With PBE0-D3(BJ) on r2SCAN+rVV10 geometries, we obtain for one H2O molecule in La₂Si₂O₇ glass (at one cell's bottleneck, in a ring of 2 La, 3 Si and 5 O atoms, centred 1.29 Å from the nearest atom of the undisturbed glass, closest contact H to O 1.82 Å) (remark: not checked against measurements; a learned potential made the glass; bonds of the glass change; for the intact gas, which may also react with the glass; a lower path may be missing; counted from a lower form of the glass) an E_TS − E_min for diffusion (TS: highest point of the easiest path through the glass, min: lowest-energy site) of 2.09 eV.